Computed values

a perovskite cell of 8 SrHfO3 units with 6 of its strontium atoms replaced by calcium (1 SQS cell, stress = 0) was studied in HSE06 on r2SCAN+rVV10 geometries (remark: not checked against measurements), where its total energy minus the combined energy of 0.25 SrHfO3 and 0.75 CaHfO3, each in the perovskite structure equals 38.7 meV per formula unit.